Computed values

| Formula | Case | Method | Remark | Segregation energy from its most stable site in bulk Ir (negative if bound) [eV] |
|---|---|---|---|---|
| boundary diffusion of H in fcc Ir along the Σ11 (113)[11̄0] symmetric tilt boundary | - | DFT (PBEsol) | the same calculation in r2SCAN missed its lab check | -0.38 |
| fluorine diffusion along the coincidence-site-lattice interface between iridium (111) and nitrogen-terminated TiN(111) | matched at 16:13 surface cells, rotated by 13.9°, TiN strained by 0.8% and 0.8% | DFT (PBEsol) | the same calculation in r2SCAN missed its lab check; an idealized interface | -3.40 |
| Th diffusion along the coincidence interface of Ir(111) with two sheets of graphene | matched at 13:16 surface cells, rotated by 13.9°, graphene strained by -0.5% and -0.5% | rev-vdW-DF2 | the same calculation in r2SCAN missed its lab check; an idealized interface | -4.51 |